Zr3CoNi2Al3 in P-62m, (10-10) surface, 5.9 Å film by HSE12 => work function 3.5 eV
TaNbSn in I4mm, (100) surface, 3.5 Å film by r²SCAN+SOC => work function 3.8 eV
manganese tetraboride (MnB4), (010)-oriented slab, thickness ~11 Å, Al replacing the outermost B atoms by GGA-PBEsol => work function 3.9 eV
monoclinic Co3Cu3Ta2(010) in Cm, film 9.0 angstroms in thickness by GGA-PBEsol => work function 4.6 eV
tetragonal AuInLaZn2(100) in I-4m2, film 6.5 angstroms in thickness by HSE => work function 3.6 eV
UPt3 in P63/mmc, (0001) surface, 7.4 Å film by rVV10 => work function 4.7 eV
tetragonal Ba2InSr(100) in I-4, film 14.1 angstroms in thickness by HSE => work function 2.3 eV
Hf2CrB6 in P6/mmm, (10-10) surface, 18.4 Å film by HSE (remark: doubtful) => work function 4.4 eV
orthorhombic Co2NiRb2S4(110) in Fmmm, film 7.3 angstroms in thickness by GGA-PBEsol => work function 3.7 eV
monoclinic Co3In2O8(110) in C2/m, film 14.8 angstroms in thickness by r²SCAN => work function 5.4 eV
hexagonal CTi2V(11-20) in P63/mmc, film 5.9 angstroms in thickness by r²SCAN+rVV10 => work function 3.3 eV
tetragonal MnRuTa2(110) in P4/mmm, film 4.3 angstroms in thickness by GGA-PBEsol => work function 4.6 eV
O3-NaTiS2 in R-3m, (11-20) surface, 13.9 Å film by GGA-PBEsol => work function 3.6 eV
monoclinic Ga2Sr5(001) in C2/c, film 8.1 angstroms in thickness by HSE => work function 2.7 eV
orthorhombic Mg3MoN3(001) in Cmcm, film 8.9 angstroms in thickness by r²SCAN => work function 3.2 eV
Ir2O6Y, (11-20)-oriented slab, thickness t ≈ 10 Å (ordered-cell indices) by MS-B86bl (remark: not the ground state; doubtful) => work function 5.3 eV
tetragonal Cu3Pt2(110) in P42/m, film 8.2 angstroms in thickness by r²SCAN+SOC => work function 4.8 eV
cubic AsRhSr(001) in P213, film 13.0 angstroms in thickness by HISS => work function 3.5 eV
Ir3Mg2Zn6, (100)-oriented slab, thickness t ≈ 9 Å (ordered-cell indices) by GGA-PBEsol => work function 4.0 eV
tetragonal InRu2Y3(101) in P4/mmm, film 9.8 angstroms in thickness by r²SCAN => work function 3.6 eV
orthorhombic Co3Mo(001) in Pmmn, film 8.8 angstroms in thickness by r²SCAN (remark: doubtful) => work function 4.3 eV
Pt3Au2Cu4 in C2/m, (100) surface, 12.0 Å film by GGA-PBEsol => work function 5.0 eV
monoclinic Ag4Au3In2(100) in C2/m, film 8.8 angstroms in thickness by DFT-LDA => work function 4.4 eV
tetragonal GaTi(001) in I41/amd, film 14.4 angstroms in thickness by HSE => work function 3.7 eV